Simulation summary

molybdenum trioxide (#221), constrained to the OsO₃ lattice; DFT-PBE (remark: doubtful); elastic constant C11 612.1 GPa; ν (Hill average) 0.293; longitudinal sound velocity v_l (polycrystalline) 9.483 km s⁻¹
Al4NAs2Sb (R3m); MACE-MPA-0 (machine-learned potential); elastic constant C11 35.05 GPa; elastic constant C12 98.24 GPa; elastic constant C13 64.43 GPa; elastic constant C33 141.1 GPa; elastic constant C44 24.95 GPa
intermetallic AuAgCd₂ (#225); MACE-MPA-0 (machine-learned potential); elastic constant C11 74.06 GPa; elastic constant C12 78.16 GPa; elastic constant C44 37.65 GPa
lead (#229); r²SCAN+D3(BJ) (remark: doubtful: the cell is unstable against strain in DFT); elastic constant C11 32.25 GPa; elastic constant C12 55.35 GPa; elastic constant C44 19.55 GPa
AgYF₂I₂ (#160); PBE+D3(BJ) (remark: doubtful: the cell is unstable against strain in DFT); elastic constant C11 13.59 GPa; elastic constant C12 37.99 GPa; elastic constant C13 8.02 GPa; elastic constant C33 22.22 GPa; elastic constant C44 -3.50 GPa
Zr₂Rh₄AlSb (zirconium rhodium aluminum antimonide) (#166); MACE-MPA-0 (machine-learned potential); elastic constant C11 169.7 GPa; elastic constant C12 237.8 GPa; elastic constant C13 114.4 GPa; elastic constant C33 202.2 GPa; elastic constant C44 -677.3 GPa
AgAsO₃ (#160); DFT-PBEsol (remark: doubtful: the cell is unstable against strain in DFT); elastic constant C11 23.23 GPa; elastic constant C12 68.44 GPa; elastic constant C13 -1.77 GPa; elastic constant C33 27.17 GPa; elastic constant C44 -76.29 GPa
lanthanum scandate (#156); SevenNet-0 (machine-learned potential) (remark: doubtful: the cell is unstable against strain in DFT); elastic constant C11 148.1 GPa; elastic constant C12 146.9 GPa; elastic constant C13 52.20 GPa; elastic constant C33 96.07 GPa; elastic constant C44 42.15 GPa
KNbSe₃ (potassium niobium selenide) (#160); DFT (r2SCAN) (remark: doubtful: the cell is unstable against strain in DFT); elastic constant C11 69.56 GPa; elastic constant C12 34.67 GPa; elastic constant C13 22.92 GPa; elastic constant C33 57.50 GPa; elastic constant C44 -7.05 GPa
Ga₅YN₆ (gallium yttrium nitride) (#156); DFT-PBE (remark: doubtful: the cell is unstable against strain in DFT); elastic constant C11 267.8 GPa; elastic constant C12 91.50 GPa; elastic constant C13 81.07 GPa; elastic constant C33 311.0 GPa; elastic constant C44 -52.92 GPa
intermetallic Cu₂Co₃Ni₃ (#166); EAM (force field); elastic constant C11 219.6 GPa; elastic constant C12 93.92 GPa; elastic constant C13 55.91 GPa; elastic constant C33 260.4 GPa; elastic constant C44 24.54 GPa
ilmenite AgSbO3 (R-3); DFT-PBE (remark: doubtful: the cell is unstable against strain in DFT); elastic constant C11 176.2 GPa; elastic constant C12 90.60 GPa; elastic constant C13 50.22 GPa; elastic constant C33 91.29 GPa; elastic constant C44 -8.88 GPa